Relaxed structures from a DFT study of the etch step (*O)2SiF2 + NF3(g) → (*O)SiF3 + *ONF2 (NF3 breaking the Si-O back bond) on amorphous SiO2 with 4.1 F per nm²

They can include metastable forms, forms that only their symmetry keeps from distorting, and reference structures, such as a clean host or a free molecule. Many lattices were held, and may come from another functional. Learned potentials proposed many of the starting structures, and made any amorphous part.

A slab (9 F, 6 H, 1 N, 54 O and 29 Si atoms), relaxed in r2SCAN+rVV10 with the first 34 atoms held:
99
Lattice="12.0481 0 0 -0.1842 12.0409 0 0 0 25" pbc="T T F"
H 6.495 8.504 6
H 1.397 2.37 6.221
H 5.891 4.253 6.189
H 11.44 11.547 6.235
O 0.269 11.591 6.618
O 0.771 2.226 6.933
O 8.161 3.645 7.092
H 10.633 4.226 7.212
Si 6.606 3.958 7.436
Si 6.571 8.685 7.449
Si 0.771 0.764 7.654
O 7.192 10.182 7.744
H 2.94 4.14 7.884
Si 9.444 3.98 8.027
O 5.941 2.668 8.148
O 7.549 7.546 8.092
O 5.076 8.57 8.086
O 2.237 0.405 8.21
O 6.488 5.182 8.481
O 9.145 0.083 8.704
O 11.695 0.874 8.784
O 9.067 5.368 8.81
O 3.884 10.753 8.875
O 9.703 2.679 8.951
Si 7.654 6.183 8.968
Si 7.948 10.878 9.001
Si 3.326 0.06 9.347
Si 10.2 1.178 9.301
Si 4.285 9.267 9.312
O 8.806 9.659 9.647
O 2.968 8.441 9.835
O 6.863 11.426 10.101
O 5.329 9.28 10.562
O 2.308 11.819 10.685
Si 3.012 4.295 9.33
O 3.002 5.891 9.468
O 4.471 1.164 9.663
Si 5.359 2.518 9.661
O 4.383 3.751 9.991
O 1.806 3.584 10.151
O 7.311 6.452 10.522
Si 2.847 7.024 10.577
O 6.541 2.629 10.777
O 10.348 1.095 10.903
Si 9.171 9.484 11.228
O 1.404 6.799 11.288
O 10.652 10.021 11.506
O 11.744 3.28 11.564
O 4.126 7.034 11.588
O 9.058 3.187 11.737
Si 1.314 3.311 11.674
O 9.002 7.968 11.745
Si 7.094 11.508 11.707
Si 10.464 2.365 11.914
Si 4.972 8.395 11.921
Si 7.622 2.458 11.967
Si 7.665 7.077 11.963
Si 1.997 0.286 12.135
O 7.955 0.88 12.062
O 8.128 10.352 12.102
O 1.969 1.92 12.223
O 0.306 11.824 12.345
O 6.403 7.943 12.523
O 1.725 4.577 12.635
Si 1.185 6.115 12.748
O 5.814 11.397 12.699
Si 11.407 10.613 12.804
O 4.003 9.255 12.883
O 7.993 5.92 13.035
O 11.714 6.096 13.344
O 0.247 9.369 13.333
O 2.73 11.604 13.261
O 10.718 1.825 13.404
O 7.117 2.856 13.46
O 1.927 7.182 13.738
O 10.354 11.252 13.877
Si 3.356 10.277 13.964
Si 5.866 11.454 14.341
Si 1.135 8.482 14.36
Si 10.242 0.706 14.458
F 9.31 4.184 14.452
Si 8.587 5.591 14.484
O 8.715 1.058 14.83
Si 7.367 1.951 14.798
F 7.143 10.666 14.806
O 6.133 0.915 14.893
Si 11.318 6.474 14.891
O 2.278 9.491 14.893
O 4.547 10.767 14.931
O 9.717 6.646 14.954
F 7.305 8.146 15.287
O 0.05 7.816 15.377
F 7.44 5.516 15.539
F 11.097 0.847 15.769
F 11.755 5.291 15.832
F 7.326 2.882 16.052
F 8.794 9.18 16.451
N 7.788 8.249 16.596
F 6.792 8.994 17.19

A slab (9 F, 6 H, 1 N, 54 O and 29 Si atoms), relaxed in r2SCAN+rVV10 with the first 34 atoms held:
99
Lattice="12.0481 0 0 -0.1842 12.0409 0 0 0 25" pbc="T T F"
H 6.495 8.504 6
H 1.397 2.37 6.221
H 5.891 4.253 6.189
H 11.44 11.547 6.235
O 0.269 11.591 6.618
O 0.771 2.226 6.933
O 8.161 3.645 7.092
H 10.633 4.226 7.212
Si 6.606 3.958 7.436
Si 6.571 8.685 7.449
Si 0.771 0.764 7.654
O 7.192 10.182 7.744
H 2.94 4.14 7.884
Si 9.444 3.98 8.027
O 5.941 2.668 8.148
O 7.549 7.546 8.092
O 5.076 8.57 8.086
O 2.237 0.405 8.21
O 6.488 5.182 8.481
O 9.145 0.083 8.704
O 11.695 0.874 8.784
O 9.067 5.368 8.81
O 3.884 10.753 8.875
O 9.703 2.679 8.951
Si 7.654 6.183 8.968
Si 7.948 10.878 9.001
Si 3.326 0.06 9.347
Si 10.2 1.178 9.301
Si 4.285 9.267 9.312
O 8.806 9.659 9.647
O 2.968 8.441 9.835
O 6.863 11.426 10.101
O 5.329 9.28 10.562
O 2.308 11.819 10.685
Si 3.011 4.295 9.33
O 3 5.89 9.471
O 4.471 1.164 9.663
Si 5.359 2.518 9.661
O 4.384 3.752 9.99
O 1.807 3.582 10.151
O 7.31 6.452 10.522
Si 2.847 7.024 10.579
O 6.54 2.628 10.78
O 10.347 1.094 10.903
Si 9.172 9.484 11.228
O 1.405 6.802 11.293
O 10.652 10.021 11.507
O 11.743 3.279 11.562
O 4.127 7.034 11.588
O 9.057 3.187 11.737
Si 1.313 3.311 11.674
O 9.003 7.967 11.743
Si 7.095 11.507 11.707
Si 10.464 2.365 11.913
Si 4.973 8.395 11.921
Si 7.621 2.457 11.97
Si 7.666 7.076 11.963
Si 1.997 0.285 12.135
O 7.955 0.879 12.063
O 8.128 10.351 12.102
O 1.967 1.919 12.223
O 0.307 11.822 12.346
O 6.405 7.943 12.524
O 1.721 4.577 12.636
O 5.816 11.396 12.701
Si 1.184 6.115 12.751
Si 11.407 10.612 12.806
O 4.004 9.255 12.884
O 7.996 5.919 13.033
O 11.712 6.098 13.347
O 0.244 9.367 13.338
O 2.731 11.604 13.262
O 10.719 1.824 13.403
O 7.12 2.854 13.464
O 1.926 7.181 13.743
O 10.355 11.252 13.88
Si 3.357 10.277 13.965
Si 5.87 11.451 14.344
F 9.312 4.183 14.449
Si 1.135 8.481 14.364
Si 10.247 0.707 14.46
Si 8.588 5.588 14.482
O 8.72 1.058 14.835
Si 7.37 1.948 14.803
F 7.145 10.66 14.807
O 6.138 0.911 14.897
Si 11.316 6.475 14.895
O 2.278 9.49 14.894
O 4.548 10.766 14.933
O 9.714 6.646 14.958
O 0.05 7.816 15.382
F 7.265 8.151 15.37
F 7.438 5.511 15.534
F 11.107 0.851 15.767
F 11.753 5.29 15.833
F 7.327 2.879 16.057
F 8.819 9.171 16.458
N 7.79 8.273 16.658
F 6.836 9.063 17.264

A slab (9 F, 6 H, 1 N, 54 O and 29 Si atoms), relaxed in r2SCAN+rVV10 with the first 34 atoms held:
99
Lattice="12.0481 0 0 -0.1842 12.0409 0 0 0 25" pbc="T T F"
H 6.495 8.504 6
H 1.397 2.37 6.221
H 5.891 4.253 6.189
H 11.44 11.547 6.235
O 0.269 11.591 6.618
O 0.771 2.226 6.933
O 8.161 3.645 7.092
H 10.633 4.226 7.212
Si 6.606 3.958 7.436
Si 6.571 8.685 7.449
Si 0.771 0.764 7.654
O 7.192 10.182 7.744
H 2.94 4.14 7.884
Si 9.444 3.98 8.027
O 5.941 2.668 8.148
O 7.549 7.546 8.092
O 5.076 8.57 8.086
O 2.237 0.405 8.21
O 6.488 5.182 8.481
O 9.145 0.083 8.704
O 11.695 0.874 8.784
O 9.067 5.368 8.81
O 3.884 10.753 8.875
O 9.703 2.679 8.951
Si 7.654 6.183 8.968
Si 7.948 10.878 9.001
Si 3.326 0.06 9.347
Si 10.2 1.178 9.301
Si 4.285 9.267 9.312
O 8.806 9.659 9.647
O 2.968 8.441 9.835
O 6.863 11.426 10.101
O 5.329 9.28 10.562
O 2.308 11.819 10.685
Si 3.01 4.295 9.332
O 2.987 5.89 9.475
O 4.47 1.167 9.663
Si 5.362 2.519 9.669
O 4.386 3.756 9.988
O 1.81 3.581 10.159
O 7.287 6.462 10.511
Si 2.825 7.026 10.581
O 6.521 2.624 10.82
O 10.341 1.078 10.903
Si 9.188 9.458 11.225
O 1.367 6.798 11.275
O 11.716 3.276 11.534
O 10.683 9.946 11.535
O 4.105 7.038 11.591
O 9.047 3.18 11.73
Si 1.283 3.311 11.67
O 8.981 7.942 11.74
Si 7.111 11.488 11.705
Si 10.448 2.356 11.903
Si 4.942 8.41 11.914
Si 7.619 2.447 12.001
Si 7.62 7.092 11.953
Si 2 0.277 12.142
O 7.942 0.868 12.084
O 8.173 10.358 12.094
O 1.916 1.91 12.224
O 0.342 11.734 12.381
O 6.38 7.994 12.509
O 1.651 4.585 12.642
O 5.844 11.319 12.7
Si 1.154 6.137 12.751
O 3.96 9.28 12.846
Si 11.413 10.548 12.848
O 7.818 5.932 13.056
O 2.774 11.65 13.27
O 10.701 1.828 13.398
O 11.697 6.17 13.421
O 7.21 2.837 13.528
O 0.183 9.294 13.467
O 1.978 7.194 13.681
O 10.355 11.24 13.879
Si 3.379 10.305 13.956
Si 5.919 11.367 14.341
Si 1.217 8.456 14.404
Si 10.282 0.695 14.465
F 5.822 5.003 14.49
Si 7.194 5.762 14.532
Si 7.4 1.889 14.849
F 7.164 10.538 14.812
O 6.19 0.832 14.865
O 8.769 1.032 14.901
O 2.313 9.52 14.892
O 4.581 10.725 14.932
Si 11.347 6.57 14.965
O 9.818 7.222 15.037
F 6.882 7.144 15.199
F 8.232 4.965 15.386
O 0.32 7.699 15.526
F 11.202 0.854 15.728
F 8.919 9.028 15.828
F 11.401 5.288 15.86
F 7.269 2.752 16.143
N 9.725 7.975 16.22
F 8.847 7.23 17.021

A slab (9 F, 6 H, 1 N, 54 O and 29 Si atoms), relaxed in r2SCAN+rVV10 with the first 34 atoms held:
99
Lattice="12.0481 0 0 -0.1842 12.0409 0 0 0 25" pbc="T T F"
H 6.495 8.504 6
H 1.397 2.37 6.221
H 5.891 4.253 6.189
H 11.44 11.547 6.235
O 0.269 11.591 6.618
O 0.771 2.226 6.933
O 8.161 3.645 7.092
H 10.633 4.226 7.212
Si 6.606 3.958 7.436
Si 6.571 8.685 7.449
Si 0.771 0.764 7.654
O 7.192 10.182 7.744
H 2.94 4.14 7.884
Si 9.444 3.98 8.027
O 5.941 2.668 8.148
O 7.549 7.546 8.092
O 5.076 8.57 8.086
O 2.237 0.405 8.21
O 6.488 5.182 8.481
O 9.145 0.083 8.704
O 11.695 0.874 8.784
O 9.067 5.368 8.81
O 3.884 10.753 8.875
O 9.703 2.679 8.951
Si 7.654 6.183 8.968
Si 7.948 10.878 9.001
Si 3.326 0.06 9.347
Si 10.2 1.178 9.301
Si 4.285 9.267 9.312
O 8.806 9.659 9.647
O 2.968 8.441 9.835
O 6.863 11.426 10.101
O 5.329 9.28 10.562
O 2.308 11.819 10.685
Si 3.014 4.299 9.329
O 3.007 5.894 9.472
O 4.471 1.164 9.66
Si 5.36 2.516 9.662
O 4.384 3.751 9.987
O 1.804 3.592 10.146
O 7.306 6.456 10.519
Si 2.845 7.026 10.581
O 6.536 2.621 10.787
O 10.344 1.093 10.902
Si 9.179 9.48 11.223
O 1.398 6.806 11.286
O 11.731 3.281 11.541
O 10.659 10.023 11.495
O 4.123 7.038 11.594
O 9.049 3.188 11.74
Si 1.3 3.318 11.664
O 9.006 7.963 11.738
Si 7.102 11.497 11.709
Si 10.457 2.368 11.907
Si 4.969 8.4 11.923
Si 7.62 2.445 11.975
Si 7.663 7.082 11.957
Si 1.996 0.294 12.131
O 7.962 0.87 12.058
O 8.14 10.345 12.102
O 1.954 1.926 12.209
O 0.308 11.825 12.34
O 6.404 7.95 12.523
O 1.685 4.585 12.631
Si 1.164 6.126 12.746
O 5.843 11.369 12.726
Si 11.41 10.614 12.796
O 3.999 9.268 12.879
F 4.45 3.68 12.971
O 7.987 5.923 13.028
O 11.692 6.123 13.344
O 0.241 9.366 13.327
O 2.733 11.619 13.259
O 10.713 1.839 13.401
O 7.136 2.82 13.479
O 1.916 7.186 13.737
O 10.361 11.257 13.871
Si 3.352 10.288 13.962
N 4.481 3.782 14.363
Si 1.131 8.488 14.36
Si 5.89 11.4 14.37
Si 10.27 0.711 14.459
F 4.073 5.087 14.549
Si 8.532 5.679 14.514
F 9.189 4.245 14.591
F 3.351 3.076 14.719
Si 7.389 1.927 14.822
O 6.184 0.859 14.925
O 8.747 1.048 14.864
Si 11.287 6.51 14.887
O 9.689 6.722 14.939
O 2.27 9.501 14.885
F 7.115 10.538 14.852
O 4.537 10.764 14.94
O 0.046 7.832 15.384
F 7.345 5.766 15.528
F 11.158 0.855 15.747
F 11.687 5.315 15.829
F 7.313 2.875 16.065

A slab (9 F, 6 H, 1 N, 54 O and 29 Si atoms), relaxed in r2SCAN+rVV10 with the first 34 atoms held:
99
Lattice="12.0481 0 0 -0.1842 12.0409 0 0 0 25" pbc="T T F"
H 6.495 8.504 6
H 1.397 2.37 6.221
H 5.891 4.253 6.189
H 11.44 11.547 6.235
O 0.269 11.591 6.618
O 0.771 2.226 6.933
O 8.161 3.645 7.092
H 10.633 4.226 7.212
Si 6.606 3.958 7.436
Si 6.571 8.685 7.449
Si 0.771 0.764 7.654
O 7.192 10.182 7.744
H 2.94 4.14 7.884
Si 9.444 3.98 8.027
O 5.941 2.668 8.148
O 7.549 7.546 8.092
O 5.076 8.57 8.086
O 2.237 0.405 8.21
O 6.488 5.182 8.481
O 9.145 0.083 8.704
O 11.695 0.874 8.784
O 9.067 5.368 8.81
O 3.884 10.753 8.875
O 9.703 2.679 8.951
Si 7.654 6.183 8.968
Si 7.948 10.878 9.001
Si 3.326 0.06 9.347
Si 10.2 1.178 9.301
Si 4.285 9.267 9.312
O 8.806 9.659 9.647
O 2.968 8.441 9.835
O 6.863 11.426 10.101
O 5.329 9.28 10.562
O 2.308 11.819 10.685
Si 3.015 4.297 9.328
O 3.017 5.893 9.464
O 4.472 1.162 9.659
Si 5.36 2.515 9.661
O 4.382 3.747 9.991
O 1.803 3.591 10.144
O 7.31 6.453 10.521
Si 2.85 7.022 10.575
O 6.54 2.621 10.78
O 10.347 1.101 10.903
Si 9.181 9.48 11.223
O 1.4 6.789 11.272
O 10.66 10.024 11.498
O 11.737 3.286 11.552
O 4.124 7.036 11.591
Si 1.308 3.316 11.665
O 9.009 7.963 11.737
Si 7.102 11.497 11.71
O 9.047 3.188 11.757
Si 10.46 2.372 11.912
Si 4.969 8.399 11.922
Si 7.613 2.445 11.977
Si 7.664 7.083 11.959
Si 1.998 0.29 12.134
O 7.962 0.871 12.055
O 8.143 10.347 12.102
O 1.963 1.923 12.211
O 0.31 11.822 12.344
O 6.406 7.955 12.519
O 1.72 4.579 12.63
Si 1.18 6.116 12.737
O 5.846 11.366 12.729
Si 11.406 10.615 12.802
O 3.992 9.272 12.865
O 7.987 5.93 13.037
O 11.712 6.098 13.343
O 0.228 9.365 13.343
O 2.733 11.615 13.263
O 10.724 1.84 13.404
O 7.091 2.815 13.47
O 1.925 7.193 13.713
O 10.355 11.263 13.872
Si 3.354 10.282 13.961
Si 1.135 8.481 14.357
Si 5.893 11.39 14.373
Si 10.262 0.717 14.459
Si 8.542 5.673 14.517
F 9.18 4.229 14.578
O 8.738 1.065 14.847
Si 7.37 1.929 14.815
F 4.35 5.557 14.809
O 6.184 0.845 14.937
Si 11.31 6.482 14.887
O 9.714 6.7 14.938
O 2.274 9.492 14.884
F 7.118 10.525 14.851
O 4.539 10.752 14.94
F 4.986 7.568 15.221
O 0.069 7.803 15.385
F 7.374 5.769 15.551
N 4.106 6.596 15.692
F 11.138 0.857 15.757
F 11.711 5.284 15.825
F 7.293 2.884 16.051
F 4.749 6.162 16.826

A slab (9 F, 6 H, 1 N, 54 O and 29 Si atoms), relaxed in r2SCAN+rVV10 with the first 34 atoms held:
99
Lattice="12.0481 0 0 -0.1842 12.0409 0 0 0 25" pbc="T T F"
H 6.495 8.504 6
H 1.397 2.37 6.221
H 5.891 4.253 6.189
H 11.44 11.547 6.235
O 0.269 11.591 6.618
O 0.771 2.226 6.933
O 8.161 3.645 7.092
H 10.633 4.226 7.212
Si 6.606 3.958 7.436
Si 6.571 8.685 7.449
Si 0.771 0.764 7.654
O 7.192 10.182 7.744
H 2.94 4.14 7.884
Si 9.444 3.98 8.027
O 5.941 2.668 8.148
O 7.549 7.546 8.092
O 5.076 8.57 8.086
O 2.237 0.405 8.21
O 6.488 5.182 8.481
O 9.145 0.083 8.704
O 11.695 0.874 8.784
O 9.067 5.368 8.81
O 3.884 10.753 8.875
O 9.703 2.679 8.951
Si 7.654 6.183 8.968
Si 7.948 10.878 9.001
Si 3.326 0.06 9.347
Si 10.2 1.178 9.301
Si 4.285 9.267 9.312
O 8.806 9.659 9.647
O 2.968 8.441 9.835
O 6.863 11.426 10.101
O 5.329 9.28 10.562
O 2.308 11.819 10.685
Si 3.012 4.295 9.329
O 3.006 5.891 9.466
O 4.471 1.163 9.659
Si 5.36 2.516 9.661
O 4.383 3.749 9.99
O 1.804 3.585 10.146
O 7.308 6.456 10.519
Si 2.848 7.023 10.576
O 6.54 2.622 10.781
O 10.347 1.098 10.903
Si 9.18 9.482 11.224
O 1.404 6.796 11.284
O 10.659 10.025 11.5
O 11.739 3.28 11.556
O 4.129 7.033 11.586
Si 1.309 3.312 11.669
O 9.009 7.964 11.737
Si 7.1 11.498 11.709
O 9.049 3.185 11.758
Si 10.46 2.367 11.915
Si 4.972 8.396 11.921
Si 7.614 2.445 11.978
Si 7.667 7.082 11.957
Si 2 0.287 12.135
O 7.961 0.87 12.057
O 8.139 10.346 12.101
O 1.965 1.92 12.216
O 0.312 11.819 12.349
O 6.407 7.949 12.522
O 1.72 4.577 12.631
Si 1.182 6.114 12.746
O 5.837 11.371 12.721
Si 11.408 10.611 12.804
O 3.999 9.258 12.877
O 7.993 5.922 13.027
O 11.712 6.096 13.346
O 0.233 9.359 13.339
O 2.739 11.608 13.26
O 10.721 1.832 13.406
O 7.094 2.815 13.471
O 1.925 7.183 13.732
O 10.356 11.255 13.876
Si 3.355 10.276 13.963
Si 1.133 8.478 14.361
Si 5.889 11.395 14.365
Si 10.261 0.71 14.463
Si 8.536 5.673 14.513
F 9.169 4.229 14.59
O 8.736 1.059 14.849
Si 7.371 1.927 14.816
F 7.125 10.534 14.826
O 6.18 0.847 14.933
Si 11.304 6.483 14.888
O 9.708 6.699 14.933
O 2.271 9.493 14.887
O 4.543 10.747 14.94
O 0.058 7.808 15.386
F 7.353 5.782 15.529
F 11.136 0.851 15.76
F 11.7 5.288 15.831
F 7.294 2.88 16.054
N 7.922 8.531 16.729
F 6.581 8.624 17.053
F 8.421 9.709 17.258
F 8.37 7.604 17.657

A slab (9 F, 6 H, 1 N, 54 O and 29 Si atoms), relaxed in r2SCAN+rVV10 with the first 34 atoms held:
99
Lattice="12.0481 0 0 -0.1842 12.0409 0 0 0 25" pbc="T T F"
H 6.495 8.504 6
H 1.397 2.37 6.221
H 5.891 4.253 6.189
H 11.44 11.547 6.235
O 0.269 11.591 6.618
O 0.771 2.226 6.933
O 8.161 3.645 7.092
H 10.633 4.226 7.212
Si 6.606 3.958 7.436
Si 6.571 8.685 7.449
Si 0.771 0.764 7.654
O 7.192 10.182 7.744
H 2.94 4.14 7.884
Si 9.444 3.98 8.027
O 5.941 2.668 8.148
O 7.549 7.546 8.092
O 5.076 8.57 8.086
O 2.237 0.405 8.21
O 6.488 5.182 8.481
O 9.145 0.083 8.704
O 11.695 0.874 8.784
O 9.067 5.368 8.81
O 3.884 10.753 8.875
O 9.703 2.679 8.951
Si 7.654 6.183 8.968
Si 7.948 10.878 9.001
Si 3.326 0.06 9.347
Si 10.2 1.178 9.301
Si 4.285 9.267 9.312
O 8.806 9.659 9.647
O 2.968 8.441 9.835
O 6.863 11.426 10.101
O 5.329 9.28 10.562
O 2.308 11.819 10.685
Si 3.014 4.298 9.329
O 3.012 5.893 9.467
O 4.472 1.163 9.659
Si 5.359 2.516 9.661
O 4.382 3.748 9.991
O 1.803 3.592 10.146
O 7.309 6.457 10.52
Si 2.849 7.024 10.578
O 6.539 2.622 10.781
O 10.348 1.099 10.903
Si 9.182 9.482 11.222
O 1.402 6.795 11.281
O 10.661 10.029 11.492
O 11.736 3.285 11.553
O 4.127 7.036 11.591
Si 1.307 3.317 11.667
O 9.011 7.965 11.737
Si 7.102 11.495 11.71
O 9.047 3.185 11.756
Si 10.46 2.369 11.913
Si 4.97 8.399 11.924
Si 7.614 2.444 11.977
Si 7.666 7.085 11.957
Si 2.002 0.292 12.134
O 7.96 0.869 12.056
O 8.143 10.345 12.102
O 1.964 1.925 12.212
O 0.316 11.82 12.349
O 6.407 7.954 12.522
O 1.715 4.58 12.633
Si 1.177 6.118 12.744
O 5.845 11.362 12.728
Si 11.41 10.612 12.798
O 3.993 9.268 12.869
O 7.992 5.928 13.03
O 11.708 6.102 13.347
O 0.228 9.355 13.329
O 2.745 11.622 13.26
O 10.725 1.834 13.403
O 7.097 2.815 13.472
O 1.922 7.188 13.727
O 10.358 11.256 13.87
Si 3.354 10.284 13.959
Si 1.132 8.484 14.356
Si 5.895 11.388 14.372
Si 10.265 0.71 14.458
Si 8.551 5.659 14.506
F 9.206 4.223 14.555
O 8.74 1.057 14.846
Si 7.375 1.923 14.814
F 7.128 10.533 14.847
O 6.184 0.844 14.933
Si 11.306 6.489 14.89
O 9.707 6.697 14.942
O 2.262 9.507 14.878
O 4.543 10.747 14.94
F 4.571 7.006 15.071
O 0.059 7.815 15.385
F 7.377 5.723 15.536
F 11.141 0.85 15.755
F 11.711 5.297 15.832
F 7.304 2.877 16.052
F 6.016 8.223 16.086
N 5.071 7.25 16.348
F 4.048 8 16.901

A slab (9 F, 6 H, 1 N, 54 O and 29 Si atoms), relaxed in r2SCAN+rVV10 with the first 34 atoms held:
99
Lattice="12.0481 0 0 -0.1842 12.0409 0 0 0 25" pbc="T T F"
H 6.495 8.504 6
H 1.397 2.37 6.221
H 5.891 4.253 6.189
H 11.44 11.547 6.235
O 0.269 11.591 6.618
O 0.771 2.226 6.933
O 8.161 3.645 7.092
H 10.633 4.226 7.212
Si 6.606 3.958 7.436
Si 6.571 8.685 7.449
Si 0.771 0.764 7.654
O 7.192 10.182 7.744
H 2.94 4.14 7.884
Si 9.444 3.98 8.027
O 5.941 2.668 8.148
O 7.549 7.546 8.092
O 5.076 8.57 8.086
O 2.237 0.405 8.21
O 6.488 5.182 8.481
O 9.145 0.083 8.704
O 11.695 0.874 8.784
O 9.067 5.368 8.81
O 3.884 10.753 8.875
O 9.703 2.679 8.951
Si 7.654 6.183 8.968
Si 7.948 10.878 9.001
Si 3.326 0.06 9.347
Si 10.2 1.178 9.301
Si 4.285 9.267 9.312
O 8.806 9.659 9.647
O 2.968 8.441 9.835
O 6.863 11.426 10.101
O 5.329 9.28 10.562
O 2.308 11.819 10.685
Si 3.021 4.298 9.334
O 3.004 5.893 9.483
O 4.468 1.165 9.658
Si 5.362 2.513 9.661
O 4.394 3.752 9.99
O 1.819 3.582 10.155
O 7.284 6.437 10.52
Si 2.827 7.028 10.588
O 6.55 2.599 10.771
O 10.386 1.103 10.9
Si 9.199 9.462 11.219
O 1.373 6.789 11.286
O 11.737 3.314 11.549
O 10.683 9.967 11.547
O 4.103 7.055 11.605
O 9.062 3.193 11.729
Si 1.306 3.324 11.673
O 9.019 7.923 11.668
Si 7.129 11.493 11.711
Si 7.644 2.422 11.947
Si 10.473 2.381 11.901
Si 7.644 7.122 11.926
Si 4.96 8.409 11.921
O 8.029 0.856 12.009
Si 2.007 0.28 12.142
O 8.151 10.322 12.091
O 1.92 1.911 12.217
O 0.359 11.723 12.406
O 6.409 7.986 12.499
O 1.714 4.587 12.64
Si 1.187 6.131 12.771
O 5.902 11.415 12.773
O 4.032 9.306 12.881
Si 11.407 10.558 12.87
O 8.063 5.962 13.068
F 5.973 5.271 13.159
O 2.8 11.662 13.254
O 10.726 1.854 13.399
O 7.146 2.774 13.441
O 11.758 6.116 13.49
O 0.136 9.292 13.518
O 1.995 7.226 13.675
N 7.193 5.419 13.925
O 10.339 11.27 13.877
Si 3.399 10.328 13.964
F 8.599 8.625 14.318
Si 1.211 8.462 14.42
Si 5.919 11.464 14.418
Si 10.278 0.727 14.46
Si 7.409 1.965 14.822
F 6.792 6.484 14.797
O 8.76 1.077 14.866
O 2.313 9.541 14.872
O 6.192 0.92 14.989
F 7.143 10.635 14.952
O 4.569 10.8 14.959
Si 11.492 6.414 15.085
O 9.958 6.766 15.421
O 0.355 7.681 15.559
F 11.175 0.878 15.74
Si 9.143 8.124 15.699
F 11.879 5.121 15.885
F 7.404 2.991 16
F 10.064 9.253 16.276
F 7.987 7.891 16.718

A slab (9 F, 6 H, 1 N, 54 O and 29 Si atoms), relaxed in r2SCAN+rVV10 with the first 34 atoms held:
99
Lattice="12.0481 0 0 -0.1842 12.0409 0 0 0 25" pbc="T T F"
H 6.495 8.504 6
H 1.397 2.37 6.221
H 5.891 4.253 6.189
H 11.44 11.547 6.235
O 0.269 11.591 6.618
O 0.771 2.226 6.933
O 8.161 3.645 7.092
H 10.633 4.226 7.212
Si 6.606 3.958 7.436
Si 6.571 8.685 7.449
Si 0.771 0.764 7.654
O 7.192 10.182 7.744
H 2.94 4.14 7.884
Si 9.444 3.98 8.027
O 5.941 2.668 8.148
O 7.549 7.546 8.092
O 5.076 8.57 8.086
O 2.237 0.405 8.21
O 6.488 5.182 8.481
O 9.145 0.083 8.704
O 11.695 0.874 8.784
O 9.067 5.368 8.81
O 3.884 10.753 8.875
O 9.703 2.679 8.951
Si 7.654 6.183 8.968
Si 7.948 10.878 9.001
Si 3.326 0.06 9.347
Si 10.2 1.178 9.301
Si 4.285 9.267 9.312
O 8.806 9.659 9.647
O 2.968 8.441 9.835
O 6.863 11.426 10.101
O 5.329 9.28 10.562
O 2.308 11.819 10.685
Si 3.016 4.298 9.331
O 2.997 5.893 9.48
O 4.47 1.166 9.659
Si 5.362 2.516 9.663
O 4.39 3.754 9.988
O 1.813 3.58 10.146
O 7.302 6.456 10.519
Si 2.829 7.028 10.586
O 6.543 2.617 10.783
O 10.363 1.095 10.901
Si 9.189 9.474 11.224
O 1.377 6.801 11.288
O 11.739 3.293 11.542
O 10.674 9.989 11.515
O 4.107 7.047 11.6
O 9.061 3.191 11.731
Si 1.308 3.32 11.667
O 9.002 7.951 11.74
Si 7.113 11.499 11.71
Si 10.468 2.373 11.903
Si 7.632 7.122 11.94
Si 4.949 8.412 11.922
O 7.99 0.867 12.036
Si 7.635 2.44 11.966
Si 2.002 0.288 12.137
O 8.15 10.342 12.097
O 1.947 1.921 12.215
O 0.327 11.784 12.359
O 6.397 7.99 12.506
O 1.707 4.588 12.629
O 5.864 11.39 12.738
Si 1.168 6.126 12.759
Si 11.414 10.587 12.825
O 3.997 9.291 12.874
O 7.998 5.897 13.028
O 2.755 11.638 13.265
O 10.723 1.848 13.4
O 11.718 6.106 13.429
O 0.206 9.338 13.41
O 7.158 2.811 13.467
F 5.932 5.441 13.634
O 1.949 7.199 13.713
O 10.354 11.26 13.867
Si 3.372 10.308 13.97
N 7.278 5.587 14.109
Si 1.169 8.476 14.394
Si 5.917 11.416 14.385
Si 10.282 0.714 14.456
Si 7.408 1.943 14.822
F 7.136 6.828 14.836
O 8.765 1.062 14.863
O 2.295 9.515 14.889
F 7.144 10.552 14.853
O 4.561 10.777 14.945
O 6.209 0.873 14.951
Si 11.499 6.373 15.035
O 9.941 6.438 15.428
O 0.186 7.765 15.475
F 11.181 0.858 15.737
F 0.12 5.172 15.804
F 7.383 2.933 16.03
F 8.527 8.212 16.735
Si 9.192 6.8 16.813
F 8.131 5.712 17.165
F 10.26 6.836 17.964
